1. zinc indium fluoride ZnInF$_{3}$ (Pm-3m): r²SCAN ω$_{max}$ 477 1/cm, highest zone-centre LO frequency 406 1/cm, phonon band centre 173 1/cm, Debye temperature from the mean phonon frequency 332 K, largest phonon DOS gap 10 1/cm, E$_{ZPE}$ 32.1 meV per atom